wet chemical oxidation of the Si-Si bond in silicon (cluster model Si(SiH3)2(OH)-SiH3) by aqueous HO2⁻, reactants plus 3 explicit H2O, etchant conc. 1 M, multistep oxidative route by ωB97M-V/SMD//B3LYP-D4 (remark: this method missed its lab check) => gas-phase electronic term ΔE‡_gas of the Gibbs energy of activation at 25 °C 15.5 kJ/mol, solvation part of ΔG_act (continuum model, T = 25 °C) 8.7 kJ/mol, ΔZPE‡ at 25 °C 1.0 kJ/mol, ΔH‡_thermal (25 °C, excl. ZPE) -2.8 kJ/mol, entropic contribution (−TΔS‡) to the Gibbs free energy of activation at 25 °C 8.2 kJ/mol